Calculated properties

| formula | symmetry | case | theory | remark | substitution energy [eV] |
|---|---|---|---|---|---|
| MgHfZn2 | Fm-3m | In substituting for Zn, 1 in 16 | HSE06 | - | 0.48 |
| triclinic Pb7S4Se3 | P1 | Te_Se defect (site 2 of 3), substitution level 1/6 | r2SCAN | - | 0.73 |
| Mg2RhAl3 | R-3m | Au substituting for Rh, 1 in 4 | r2SCAN | doubtful | 1.42 |
| tetragonal Ti3WZn2 | P4/mmm | Au_Zn defect, substitution level 1/8 | SG4 | doubtful: it includes the strain energy of another functional's geometry | -0.48 |
| monoclinic Hg6SeTe5 | P2 | I_Te defect (site 1 of 3), substitution level 1/10 | r2SCAN+SOC | doubtful: it includes the strain energy of another functional's geometry | 0.21 |
| InS (indium(II) sulfide) | - | Sn_In defect in a sheet, substitution level 1/18 | PBEsol+D3(BJ) | doubtful: it includes the strain energy of another functional's geometry | 1.29 |
| tetragonal MgWPt2 | P4/mmm | Cd_Mg defect, substitution level 1/8 | PBEsol | - | 0.65 |
| L12-ordered Au3Cu | - | Ga_Cu defect, substitution level 1/8 | HSE06 | - | -0.20 |
| cubic ZnO (zinc monoxide) | F-43m | Pt_Zn defect, substitution level 1/16 | r2SCAN | - | 5.69 |
| tetragonal NbRu2Ni | P4/mmm | Ti_Nb defect, substitution level 1/8 | PET-OMAD-S (machine-learned potential) | - | -0.40 |
| trigonal Mn2Co3Ge | P-3m1 | Sb_Ge defect, substitution level 1/6 | LDA | doubtful: it includes the strain energy of another functional's geometry | 1.04 |
| monoclinic LaYRu2Zn | Cm | Ti_Y defect, substitution level 1/6 | HSE06 | - | 0.83 |